| Crystal | Symmetry | System | Functional | Remark | Result |
|---|---|---|---|---|---|
| TiSnSe4 | P2/c | sheet, 1 layer | DFT (LDA) | - | electron affinity 5.64 eV |
| K2MgC2O6 | R-3m | point defect V(C) (q = 0), relative to the pure elements, supercell of 44 atoms | DFT (r2SCAN) | doubtful | defect formation energy 10.40 eV |
| CaSiN2 | I-42d | - | PET-OMat-S (machine-learned potential) | - | shear modulus (Hill average) 67.12 GPa; Young's modulus (Hill average) 172.6 GPa; elastic constant C11 312.6 GPa; elastic constant C12 62.58 GPa; elastic constant C13 112.2 GPa; elastic constant C33 122.6 GPa |
| yttrium platinum phosphide (Y2Pt8P) | Cm | point defect N(i) (q = 0), 33 atoms per supercell | DFT (r2SCAN) | - | density of states within about 0.4 eV of the Fermi level 0.413 states/eV per atom |
| Al8SiCN4S2 | Amm2 | - | PET-OMat-S (machine-learned potential) | - | volume 14.1 Å³ per atom |
| niobium tungsten aluminum carbide (NbWAlC) | P-3m1 | - | hybrid DFT (HSE06) | - | density of states within about 0.4 eV of the Fermi level 0.317 states/eV per atom |
| HCrO2 | Cc | point defect O(i) (q = 0), relative to the pure elements, supercell of 32 atoms | vdW-DF-C09 | doubtful: it includes the strain energy of another functional's geometry | defect formation energy 2.50 eV |
| Mg4Zn3 | R-3 | - | DFT (PBEsol) | - | density of states within about 0.4 eV of the Fermi level 0.314 states/eV per atom |
| Nb-Ru compound NbRu3 | I4/mmm | (100) face, thickness t = 5.8 Å | DFT (PBEsol) | - | density of states within about 0.2 eV of the Fermi level 1.386 states/eV per atom |
| Mg3Si2 | P4/mbm | - | HSEsol | - | density of states within about 0.4 eV of the Fermi level 0.246 states/eV per atom |
| AuCuInSn3 | P3m1 | neutral Au vacancy (next to 1 Au, 1 In and 6 Sn), 36-atom cell | vdW-DF-C09 | - | density of states within about 0.4 eV of the Fermi level 0.412 states/eV per atom |
| MgAg2GeTe4 (100) | I-42m | thickness t = 15.8 Å | r2SCAN+SOC | doubtful: it includes the strain energy of another functional's geometry | surface energy 0.45 J/m² |